Computed values

Cs2CeI3Br3 (P1, #1)
functional: GGA-PBEsol
V/N: 41 Å³ per atom

Sr5O4 (I4/m), Ba substituting for Sr (5-fold site), 1 in 20
functional: HISS
computed largest gap near EF: 2.959 eV
computed ε(lowest unoccupied) − ε(highest occupied): 0.594 eV

Au5CuNi3 (Fmm2, #42)
functional: SevenNet-0 (machine-learned potential)
remark: doubtful: it relaxed to a cell whose proportions differ from the given one's by over 8%
transverse acoustic velocity vT in polycrystalline form: 1.169 km/s
ΘD (elastic): 160.1 K

CuInW2O8 (P2), neutral W vacancy (site 2 of 2), 24-atom cell, from the pure elements
functional: GGA-PBEsol
energy of formation: 12.4 eV

Ba5Zn4Ga (P4/mmm, #123), (110) surface plane, 8.5 Å slab
functional: GGA-PBEsol
surface energy γ: 0.5 J/m^2

PdIn, (001)-oriented slab, thickness ≈ 10 Å, Cd substituted for the outermost In
functional: GGA-PBEsol
mean nearest-neighbour (NN) spacing: 2.686 angstrom
thickness t measured between outermost atomic centres: 8.646 angstrom
nearest-neighbour separation between a substitutional atom and the host film: 2.760 angstrom

WMo2CrN4 (P-6m2)
functional: PET-OMat-S (machine-learned potential)
lowest zone-center optical phonon frequency (negative if imaginary): 101.5 1/cm

Ba4SnS5 (I4/m)
functional: r²SCAN
reciprocal of the direction-averaged inverse hole effective mass: 0.576 mₑ
median of the optical transition energies: 4.877 eV

Pb4CdS5 (Immm, #71), (100) surface plane, 8.2 Å slab
functional: GGA-PBEsol
EA: 3.5 eV

Sc5ZrRu6 (Immm, #71)
functional: GGA-PBEsol
incompressibility: 164 GPa

Fe7Co (R-3m, #166), neutral V_Fe (site 4 of 4), 32 atoms per supercell
functional: r²SCAN
N(E) within ~0.4 eV of EF: 0.586 states/eV per atom
near-EF spin polarization: -54.95 %
total spin magnetic moment of the cell: 79.59 μ_B
largest on-site spin moment: 2.998 μ_B

Cu2TeSe3 (Cc, #9), (010) surface plane, 5.7 Å slab
functional: WC
EA: 4.7 eV

ZrF4 (Ccce), sheet, 3 layers
functional: HSE06+D3
computed band gap: 7.9 eV

rhombohedral Sb2Te3 (R-3m, #166), Ni_Sb, substitution level 1/14
functional: SevenNet-l3i5 (machine-learned potential)
remark: doubtful: it includes the strain energy of another functional's geometry
ΔE_sub: 0.5 eV

Sr6RhSb2 (P-62m, #189), (10-10) surface plane, 7.5 Å slab
functional: GGA-PBEsol
work function Φ: 2.6 eV

Ba4N2F (R-3m, #166), O_N, substitution level 1/8
functional: SevenNet-0 (machine-learned potential)
ΔE_sub: -3.8 eV

Ta2Mo (I4/mmm, #139), neutral H_i, Ta-rich case, periodic cell with 27 atoms
functional: r²SCAN+SOC
energy of formation: -0.4 eV

IrInO4 (P2/c, #13), neutral V_Ir, 24-atom simulation cell, with respect to the elemental phases
functional: HSE
remark: doubtful: it includes the strain energy of another functional's geometry
energy of formation: 8.4 eV

Ca3Ga5 (P2_1/m, #11)
functional: WC
N(E) within ~0.4 eV of EF: 0.322 states/eV per atom

CrS2 (R3m, #160)
functional: DFT-LDA
reciprocal of the direction-averaged inverse hole effective mass: 1.515 mₑ

B2 TiCo, Lu_Ti, substitution level 1/16
functional: r²SCAN
remark: doubtful: two programs disagree under PBEsol
total spin magnetic moment of the cell: 13.45 μ_B

La3Pd5Si (C2/m, #12), Ni_Pd (12-fold site), substitution level 1/20
functional: PET-OMat-S (machine-learned potential)
ΔE_sub: 0.9 eV

SiTe2, two-dimensional crystal
functional: GGA-PBEsol
E_vac − E_VBM: 5.0 eV

Si4AsN3O2 (P1, #1)
functional: DFT-LDA
remark: doubtful: the cell and its end members may not have kept one structure
ΔH_mix relative to Si2N2O (Cmc21) and Si2As2O (Cmc21): 170.1 meV/atom